Compound, Space group, Case, Theory, Remark, Result
ZrAl35N36, "P3m1, No. 156", -, r²SCAN, -, formation energy per atom -1.59 eV per atom
CrB-type calcium monosilicide, "Cmcm, No. 63", -, r2SCAN with the RPA's correction, -, average E_f of a set of vacancies after RPA correction 1.37 eV
Ti2GeN, "P6_3/mmc, No. 194", (10-10) surface, r²SCAN, -, vacuum work function 3.57 eV
ScHf5N6, C2/m, interstitial Al, r²SCAN, -, M_tot(host cell + one Al atom) − M_tot(host cell) 0.00 μB
InNiSb, "F-43m, No. 216", (111) surface, r²SCAN, "on the In side of (111), O next to In, H to Ni", kinetic barrier to dissociation of surface-bound H2O with the r2SCAN meta-GGA 0.91 eV; r²SCAN barrier height E_b for dissociative chemisorption of gaseous H2O 0.69 eV; r²SCAN co-adsorption energy of adjacent H2O fragments 0.16 eV; r2SCAN TS energy for H2O dissociation relative to the gas-phase molecule and clean surface 0.693 eV
SrKP, "Pnma, No. 62", -, HSE, -, mean atomic volume 32.0 A^3/atom
Sn3FeMn2, "Cmmm, No. 65", -, r2SCAN+rVV10, -, maximum local magnetic moment 3.26 μB; μ_0M_s 0.00 T; magnitude of the spin polarisation of the Fermi-level density of states 0.00 %; E(lowest non-FM order) − E(FM) -9 meV per magnetic atom
MnGeO4, "I4_1md, No. 109", -, r2SCAN+U, -, crystallographic density D_x 5.70 g/cc; energy above the convex hull of competing phases 1 meV/atom
Sr2ZnMoO6, P21/c, carriers: electrons, HSE, -, smallest HSE06 direct gap between the first and second conduction bands near the band edge (up to 5 eV) 0.00 eV
W5Nb, "Cmmm, No. 65", -, r²SCAN, -, G 138 GPa; Young's modulus 359 GPa
Ca6N2Te3, "R-3c, No. 167", (11-20) surface, r2SCAN+rVV10, -, E_surf 0.72 J m⁻²
ZnBa3O4, "Pnma, No. 62", -, HSE, -, calculated direct band gap 4.35 eV; bandgap calculated with spin–orbit coupling (SOC) 4.35 eV
Cd4CuSe5, "I-4m2, No. 119", -, r2SCAN+rVV10, -, G 13 GPa; Young's modulus 37 GPa
Ga2GeTe, "I-42d, No. 122", -, G0W0@r2SCAN, -, calculated G₀W₀ gap 1.18 eV
GeAs4Te7, "P-3m1, No. 164", -, HSE, -, calculated direct band gap 0.64 eV; bandgap calculated with spin–orbit coupling (SOC) 0.31 eV
Ti12Zr4Ba15GeO48, "R3m, No. 160", without spin polarization, HSE, -, crystallographic density D_x 5.95 g/cc